DFT results

According to DFT-r2SCAN, Zn_i at the As core of the Lomer edge dislocation in GaAs (space group F-43m) (Burgers vector 1/2⟨110⟩, line along ⟨110⟩, glide plane (001), core structure: 5/7 ring, one defect per 16.0 Å of line) (remark: the crystal between the cell's cores is strongly sheared) has a distance from Zn to its nearest atom (in the bulk, charge +2) of 2.51 Å and a Löwdin charge of Zn (in the bulk, charge +2) of 1.40 e.